## PaPd6Tl (space group P4/mmm)
DFT (r2SCAN) results
plasma frequency: 2.27 eV
rms electron group velocity at E_F: 4.95 ×10⁵ m/s
figure of merit ρ_0λ: 49.2 ×10⁻¹⁶ Ω m²
plasma frequency along the direction where it is lowest: 1.57 eV
maximum plasma energy ħω_p: 2.55 eV
ρ × λ (best axis): 40.0 ×10⁻¹⁶ Ω m²

## Ti2Ni2Sb (space group P4/mbm)
DFT (r2SCAN) results
plasma frequency: 2.85 eV
rms electron group velocity at E_F: 3.22 ×10⁵ m/s
figure of merit ρ_0λ: 20.8 ×10⁻¹⁶ Ω m²
plasma frequency along the direction where it is lowest: 2.06 eV
maximum plasma energy ħω_p: 3.98 eV
ρ × λ (best axis): 11.4 ×10⁻¹⁶ Ω m²